DFT results

formula & symmetry & method & Hill shear modulus [GPa] & Young's modulus E in the Hill approximation [GPa] & elastic stiffness constant C11 [GPa] & elastic stiffness constant C12 [GPa] & elastic stiffness constant C13 [GPa] & elastic stiffness constant C33 [GPa] \\
\hline
HfNb2Si2C5 & P3m1, trigonal & SevenNet-0 (machine-learned potential) & 52.85 & 146.0 & 290.0 & 146.9 & 157.4 & 355.1 \\